At the r2SCAN level, strontium on the magnesium site (Sr_Mg) in alpha-magnesium nitride (1 out of 24) shows a substitutional energy of 1.79 eV.